Calculated properties

We ran HSE06 on r²SCAN geometries on an O atom (bonded to 2 In and 1 Zn; 3.78 Å from the defect) at interstitial H (charge -1; as H on metal; nearest metals Zn at 1.7 Å, In at 1.8 Å, Zn at 2.8 Å, Ga at 3.1 Å and In at 3.2 Å) in amorphous In-Ga-Zn oxide (In:Ga:Zn = 3:1:1) (remark: such values missed their lab check; a learned potential made the glass; usually not the lowest form at this charge) and found that its oxygen-17 quadrupolar coupling C_Q is 5.38 MHz.

When an O atom (bonded to 3 In at 2.05 to 2.16 Å) in a-In–Ga–Zn–O with cation ratio In:Ga:Zn = 10:1:1 (quenched sample no. 5, free of defects) is calculated with HSE06 on r²SCAN geometries (remark: such values missed their lab check; a learned potential made the glass), the oxygen-17 quadrupolar coupling C_Q is 5.04 MHz.

We ran HSE06 on r²SCAN geometries on an O atom (bonded to 3 In and 1 Ga at 2.00 to 2.37 Å) in a-In–Ga–Zn–O with cation ratio In:Ga:Zn = 2:3:1 (quenched sample no. 6, free of defects) (remark: such values missed their lab check; a learned potential made the glass) and found that its oxygen-17 quadrupolar coupling C_Q is 2.63 MHz.

We ran r²SCAN on an O atom (bonded to 2 Ga and 1 Zn; 2.79 Å from the defect) at an O vacancy with one H 4.0 Å away (charge -1; as H on metal; the missing O was bonded to 2 Ga and 2 Zn; the metals nearest to the vacant site are Ga at 1.3 Å, Zn at 1.8 Å, Zn at 2.1 Å, Zn at 3.2 Å and Zn at 3.4 Å) in non-crystalline Ga-Zn oxide of metal composition Ga:Zn = 1:1 (remark: such values missed their lab check; a learned potential made the glass; metals trap two of the electrons; the sign means little, as η is near 1) and found that its oxygen-17 quadrupolar coupling C_Q is 4.73 MHz and its asymmetry parameter of the nuclear quadrupole interaction is 0.92.

We ran r²SCAN on an O atom (bonded to 3 Ga and 1 Zn; 3.49 Å from the defect) at an O vacancy holding two H (charge +2; as one H on metal and a hydroxyl; the missing O was bonded to 3 Ga and 1 Zn; nearest metals Ga at 1.8 Å, Ga at 2.0 Å, Ga at 2.4 Å, Zn at 2.7 Å and Ga at 3.5 Å) in amorphous In-Ga-Zn oxide (In:Ga:Zn = 1:4:1) (remark: such values missed their lab check; a learned potential made the glass) and found that its oxygen-17 quadrupolar coupling C_Q is -3.34 MHz and its asymmetry parameter of the nuclear quadrupole interaction is 0.14.

We ran r²SCAN on an O atom (bonded to 3 In; 2.16 Å from the defect) at interstitial H (charge -1; as a hydroxyl; nearest metals In at 2.4 Å, Zn at 2.5 Å, In at 2.7 Å, In at 2.9 Å and In at 2.9 Å) in non-crystalline In-Zn oxide of metal composition In:Zn = 5:1 (remark: such values missed their lab check; a learned potential made the glass; it may ionize in a larger cell; metals trap two of the electrons, and in HSE06 such forms are almost never as stable as charge +1) and found that its oxygen-17 quadrupolar coupling C_Q is 4.58 MHz and its asymmetry parameter of the nuclear quadrupole interaction is 0.34.

We ran HSE06 on r²SCAN geometries on an O atom (bonded to 2 In and 2 Zn; 3.08 Å from the defect) at an O vacancy (charge 0; the missing O was bonded to 3 In; nearest metals In at 1.6 Å, In at 2.0 Å, In at 2.1 Å, Zn at 3.6 Å and Zn at 3.6 Å) in amorphous In-Zn oxide (In:Zn = 2:1) (remark: such values missed their lab check; a learned potential made the glass) and found that its oxygen-17 quadrupolar coupling C_Q is -3.95 MHz.

We ran LAK on r²SCAN geometries on an O atom (bonded to 1 In and 3 Zn; 3.50 Å from the defect) at an O vacancy (charge +2; the missing O was bonded to 2 Ga and 2 Zn; nearest metals Ga at 1.9 Å, Zn at 2.4 Å, Ga at 2.4 Å, Zn at 2.5 Å and Zn at 3.6 Å) in amorphous In-Ga-Zn oxide (In:Ga:Zn = 2:1:3) (remark: such values missed their lab check; a learned potential made the glass; includes a lasting rearrangement of the glass) and found that its oxygen-17 quadrupolar coupling C_Q is 1.21 MHz.

We ran LAK on r²SCAN geometries on an O atom (bonded to 2 In, 1 Ga and 1 Zn; 3.28 Å from the defect) at interstitial H (charge +1; as a hydroxyl; nearest metals In at 2.6 Å, In at 2.7 Å, In at 2.8 Å, In at 2.9 Å and Ga at 3.1 Å) in a-In–Ga–Zn–O with cation ratio In:Ga:Zn = 4:2:3 (remark: such values missed their lab check; a learned potential made the glass) and found that its oxygen-17 quadrupolar coupling C_Q is 1.27 MHz.

We ran HSE06 on r²SCAN geometries on an O atom (bonded to 1 Ga and 3 Zn; 3.90 Å from the defect) at interstitial H (charge -1; as a hydroxyl; nearest metals Zn at 2.5 Å, Ga at 2.5 Å, Zn at 2.6 Å, Zn at 2.7 Å and Zn at 3.0 Å) in non-crystalline Ga-Zn oxide of metal composition Ga:Zn = 1:2 (remark: such values missed their lab check; a learned potential made the glass; metals trap two of the electrons, and in HSE06 such forms are almost never as stable as charge +1; includes a lasting rearrangement of the glass) and found that its oxygen-17 quadrupolar coupling C_Q is 3.43 MHz.

We ran HSE06 on r²SCAN geometries on an O atom (bonded to 2 Ga and 1 Zn; 3.05 Å from the defect) at an O vacancy (charge +2; the missing O was bonded to 2 Ga and 1 Zn; nearest metals Ga at 2.0 Å, Ga at 2.1 Å, Zn at 2.5 Å, Ga at 3.6 Å and Zn at 3.7 Å) in non-crystalline Ga-Zn oxide of metal composition Ga:Zn = 5:1 (remark: such values missed their lab check; a learned potential made the glass) and found that its oxygen-17 quadrupolar coupling C_Q is 5.65 MHz.

We ran HSE06 on r²SCAN geometries on an O atom (bonded to 4 Zn; 3.24 Å from the defect) at an O vacancy holding one H (charge +1; as H on metal; the missing O was bonded to 1 Ga and 3 Zn; nearest metals Ga at 1.8 Å, Zn at 2.1 Å, Zn at 2.6 Å, Zn at 2.8 Å and Ga at 3.2 Å) in non-crystalline Ga-Zn oxide of metal composition Ga:Zn = 1:5 (remark: such values missed their lab check; a learned potential made the glass) and found that its oxygen-17 quadrupolar coupling C_Q is 4.86 MHz.

When an O atom (bonded to 3 In; 2.78 Å from the defect) at an O vacancy holding one H (charge +1; as H on metal; the missing O was bonded to 3 In; nearest metals In at 2.1 Å, In at 2.2 Å, In at 2.9 Å, In at 3.7 Å and In at 3.7 Å) in amorphous In-Ga-Zn oxide (In:Ga:Zn = 4:1:1) is calculated with r²SCAN (remark: such values missed their lab check; a learned potential made the glass), the oxygen-17 quadrupolar coupling C_Q is 4.65 MHz and the asymmetry parameter of the nuclear quadrupole interaction is 0.72.

When an O atom (bonded to 1 In and 3 Ga at 1.85 to 2.42 Å) in non-crystalline In-Ga oxide of metal composition In:Ga = 1:1 (quenched sample no. 5, free of defects) is calculated with r²SCAN (remark: such values missed their lab check; a learned potential made the glass), the oxygen-17 quadrupolar coupling C_Q is 3.49 MHz and the asymmetry parameter of the nuclear quadrupole interaction is 0.36.

We ran HSE06 on r²SCAN geometries on an O atom (bonded to 1 In and 3 Zn at 1.94 to 2.15 Å) in a-In–Ga–Zn–O with cation ratio In:Ga:Zn = 1:1:2 (quenched sample no. 8, free of defects) (remark: such values missed their lab check; a learned potential made the glass) and found that its oxygen-17 quadrupolar coupling C_Q is 3.22 MHz.

We ran LAK on r²SCAN geometries on an O atom (bonded to 2 In and 1 Ga; 3.02 Å from the defect) at an O vacancy (charge 0; the missing O was bonded to 4 In; nearest metals In at 1.6 Å, In at 2.2 Å, In at 2.2 Å, In at 2.6 Å and In at 3.6 Å) in amorphous In-Ga oxide (In:Ga = 2:1) (remark: such values missed their lab check; a learned potential made the glass) and found that its oxygen-17 quadrupolar coupling C_Q is 4.07 MHz.